Computed values

According to PET-OMAD-S (machine-learned potential), the (1 0 1) surface of Zn2GeTe4 (space group #121) (slab thickness = 5.3 Å) has a surface energy σ of 0.25 J/m^2.
According to PET-OMat-S (machine-learned potential), the (0001) surface of Sc4Co2Au (space group R-3m) (21.3 Å film) has a surface energy σ of 1.01 J/m^2.
According to HSE06, the (100) surface of Ti4NbN4 (space group I4/m) (10.0 Å film) (remark: doubtful: it includes the strain energy of another functional's geometry) has a surface energy σ of 2.40 J/m^2.
According to HSE06, the (1 0 0) surface of Nb2MnSi2 (space group #127) (slab thickness = 9.5 Å) (remark: not the ground state; doubtful: it includes the strain energy of another functional's geometry) has a surface energy σ of 2.68 J/m^2.